DFT results

Task: estimate the hybrid DFT (HSE06) result for interstitial O near the interface of SiO2 on Si0.5Ge0.5(001) strained to Si (3.7 Å into the amorphous SiO2 from interface 2, bonded to 1 O + 1 Si at charge 0, bonded to 2 Si at charge -2) (remark: one site in one model; shallow levels aren't counted; its depth differs with its charge).
Answer: stable charge state across the Si0.5Ge0.5 band gap -2 e